Calculated properties

At the DFT (r2SCAN) level, V2W4Mo (space group P1) shows a bulk modulus of 278 GPa.
At the DFT (r2SCAN) level, Al3VTi2 (space group Cmmm, no. 65) shows a bulk modulus of 113 GPa.
At the DFT (r2SCAN) level, ZrSc2Y (space group C2/m, no. 12) shows a bulk modulus of 53 GPa.
According to DFT (r2SCAN), Hf2N2Se (space group Immm, no. 71) has a bulk modulus of 135 GPa.
At the DFT (r2SCAN) level, InIr2Nb2Sb (space group I-42d, no. 122) shows a bulk modulus of 184 GPa.
According to r2SCAN+U+rVV10, CrF3·9H2O (space group R3, no. 146) has a bulk modulus of 35 GPa.
At the DFT (r2SCAN) level, Al2Y3Ge4 (space group C2/m, no. 12) shows a bulk modulus of 79 GPa.
According to DFT (r2SCAN), CuZrGe (space group I4/mmm, no. 139) has a bulk modulus of 141 GPa.